Simulation summary

HSE06 hybrid DFT gives Hg_Si in quartz (SiO2) (P3221, #154) (charge -1, spin 1/2, about C2 symmetry, nucleus: Hg with 4 O at 1.98 to 2.20 Å, part of the defect and with the most spin) (remark: the isotropic part lacks core polarization) a smallest principal ¹⁹⁹Hg hyperfine interaction constant by absolute value of -4.06 MHz, a ¹⁹⁹Hg principal hyperfine constant A2 (middle in magnitude) of -68.8 MHz and a principal ¹⁹⁹Hg hyperfine coupling largest in magnitude of 278 MHz.